Calculated properties

When the monoclinic gallia(110) surface (12.0 Å slab) is calculated with PBE+D3(BJ), the E_vac − E_VBM is 6.77 eV.

When the neutral selenium self-interstitial (Seᵢ) in Sn₃SSeTe (P3m1, trigonal) (24-atom supercell) is calculated with WC, the calculated energy of the lowest unoccupied state relative to the highest occupied state is 0.056 eV.

We ran LDA on the L10 NiCu(110) surface (10.5 Å slab) (remark: doubtful: it includes the strain energy of another functional's geometry) and found that its surface energy per unit area is 2.53 J m⁻².

We ran GGA-PBEsol on a tin dopant on an indium site (Sn_{In}) in SrInAl₂Sb (P3m1, trigonal) (Sn doping level: 16.7%) and found that its mean density of states in a window of roughly ±0.4 eV centred on EF is 0.317 states/eV per atom.

We ran MACE-MPA-0 (machine-learned potential) on a neutral vacancy on the sodium sublattice (V_{Na}) in sodium hexafluorobismuthate (NaBiF₆) (Fm-3m, cubic) (vs. pure elements, 32 atoms/cell) and found that its formation energy E_f is 6.46 eV.

We ran r²SCAN on a neutral tantalum-on-niobium antisite defect (Ta_{Nb}) (next to 6 N) in TaNb₂CN₂ (P3m1, trigonal) (vs. pure elements, 24 atoms/cell) and found that its formation energy E_f is 0.06 eV.

When the FeB-type titanium monoboride(001) surface (9.1 Å slab) is calculated with revPBE, the mean density of states in a window of roughly ±0.2 eV centred on EF is 0.709 states/eV per atom.

When the (100) facet of hafnium dioxide (HfO₂) (Pca2₁, orthorhombic) (5.3 Å slab) is calculated with HSE06@PBE, the calculated electronic band gap is 5.92 eV. In experiments on HfO2 (phase not stated), the band gap is 6.0 eV (gate dielectric).